First-principles data

| Crystal | Case | Method | Remark | Result |
|---|---|---|---|---|
| N_O substitutional defect at the 180° DW on (100) in tetragonal PbTiO3 | SrTiO3-clamped a and b axes, net charge -1 on the defect, crystal coordinates (0.5, 0.5, 0) in the non-polar parent cell, defect density on the wall 1 per 65 Å² | LDA on r2SCAN+rVV10 geometries | not checked against measurements; uncorrected for its images' field, which can attract the wall | binding energy to the wall (positive if they attract) 0.162 eV; size of its energy difference between the two domains 0.002 eV |
| Mg in place of Zn at the 180° domain wall on (21-30) in wurtzite ZnO | an IDB* with a kink every 2½ cells, whose step moves those kinks, charge 0, one defect per 89 Å² of wall | HSE06 on r2SCAN+rVV10 geometries | not checked against measurements | binding energy to the wall (positive if they attract) 0.014 eV; size of its energy difference between the two domains 0.000 eV |
| Y substituting for Hf paired with an O vacancy at the 180° domain wall on (010) in polar orthorhombic (Pca2₁) HfO2 | Pbca-like wall with tetragonal mode reversed and polar layers in registry, q = +1, defect pair at (0, 0, 0) and (0.25, -0.25, -0.25) in the nonpolar parent cell, 3-fold coordinated O site, one pair per 53 Å² of wall | HSE06 on r2SCAN+rVV10 geometries | not checked against measurements; uncorrected for its images' field, which can attract the wall | binding energy to the wall (positive if they attract) 0.004 eV; size of its energy difference between the two domains 0.245 eV |
| H in place of O at the 180° domain wall on (21-30) in wurtzite ZnO | an IDB* with a kink every 2½ cells, whose step moves those kinks, charge +1, one defect per 89 Å² of wall | HSE06 on r2SCAN+rVV10 geometries | not checked against measurements; uncorrected for its images' field, which can attract the wall | binding energy to the wall (positive if they attract) 0.226 eV; size of its energy difference between the two domains 0.004 eV |
| N substituting for O at the 180° domain wall on (100) in ferroelectric orthorhombic (Pca2_1) Hf0.5Zr0.5O2 | one defect of charge -1 per 51 Å² of wall, located at (0.25, 0.75, 0.25) of the non-polar parent cell, 3-coordinate oxygen site, cation species alternating plane by plane along c, tetragonal pattern conserved, polar layers in registry | PBEsol on r2SCAN+rVV10 geometries | not checked against measurements; the fixed cell favours places midway through a step; uncorrected for its images' field, which can attract the wall | binding energy to the wall (positive if they attract) -0.041 eV |
| co-substituted Mg/Hf pair on two Al sites at the 180° ferroelectric domain wall parallel to (10-10) in wurtzite AlN | zigzag inversion domain boundary IDB*, charge state 0, defect at fractional coordinates (0.333, 0.667, 0) and (-0.333, 0.333, -0.5) of the non-polar parent cell, one defect per 93 Å² of wall | PBEsol on r2SCAN+rVV10 geometries | not checked against measurements | binding energy to the wall (positive if they attract) 0.053 eV; size of its energy difference between the two domains 0.073 eV |
| N substituting for O at the 180° domain wall on (010) in ferroelectric orthorhombic (Pca2_1) ZrO2 | Pbca-like boundary, tetragonal distortion in antiphase, polar layers in registry, net defect charge -1 e, at reduced coordinates (0.25, 0.75, 0.25) of the nonpolar parent phase, 3-fold O site, one defect every 54 Å² of boundary | LDA on r2SCAN+rVV10 geometries | not checked against measurements; uncorrected for its images' field, which can attract the wall | binding energy to the wall (positive if they attract) 0.043 eV; size of its energy difference between the two domains 0.001 eV |
| Sr in place of Hf paired with a vacancy of O at the 180° domain wall on (010) in polar orthorhombic (Pca21) Hf0.5Zr0.5O2 | with the tetragonal pattern reversed and the polar layers in register, which is locally Pbca, cations ordered in planes that alternate along c, charge 0, defect at (0, 0, 0) and (0.25, -0.25, 0.25) of the non-polar parent's cell, 3-fold O site, one defect per 53 Å² of wall | r2SCAN on r2SCAN+rVV10 geometries | not checked against measurements | binding energy to the wall (positive if they attract) 0.126 eV; size of its energy difference between the two domains 0.000 eV |
| Y substituting for Zr at the 180° domain wall on (100) in ferroelectric orthorhombic (Pca2_1) ZrO2 | wall without tetragonal-mode reversal or polar-layer shift, one q = -1 defect per 51 Å² of wall, located at (0, 0, 0) in the non-polar parent cell | r2SCAN on r2SCAN+rVV10 geometries | not checked against measurements; the fixed cell favours places midway through a step; uncorrected for its images' field, which can attract the wall | binding energy to the wall (positive if they attract) 0.063 eV |
| B substituting for Hf at the 180° domain wall on (010) in ferroelectric orthorhombic (Pca2_1) Hf0.5Zr0.5O2 | tetragonal distortion in antiphase across a Pbca-like boundary, polar layers not offset, cation planes alternating along the c axis, net charge -1, defect at nonpolar parent coordinates (0, 0, 0), 53 Å² of boundary per defect | r2SCAN+rVV10 | not checked against measurements; uncorrected for its images' field, which can attract the wall | binding energy to the wall (positive if they attract) 0.364 eV; size of its energy difference between the two domains 0.001 eV |
| Al substituting for Hf paired with an O vacancy at the 180° domain wall on (100) in polar orthorhombic (Pca2₁) HfO2 | X2^- mode keeps its sign across the DW, polar layers unshifted, q = +1, pair at (0, 0, 0) and (0.25, -0.25, -0.25) in the nonpolar reference cell, O_3c site, 1 pair/51 Å² of DW | LDA on r2SCAN+rVV10 geometries | not checked against measurements; the wall slides freely from some places; the fixed cell favours places midway through a step; the wall is held partway through a step, so it depends on the defects' spacing; uncorrected for its images' field, which can attract the wall | binding energy to the wall (positive if they attract) 0.385 eV |
| Al substituting for Hf at the 180° domain wall on (110) in ferroelectric orthorhombic (Pca2_1) Hf0.5Zr0.5O2 | with the tetragonal pattern reversed and the polar layers in register, cations ordered in planes that alternate along c, charge -1, defect at (0.5, 0.5, 0) of the non-polar parent's cell, one defect per 74 Å² of wall | r2SCAN+rVV10 | not checked against measurements; uncorrected for its images' field, which can attract the wall | binding energy to the wall (positive if they attract) 0.156 eV; size of its energy difference between the two domains 0.000 eV |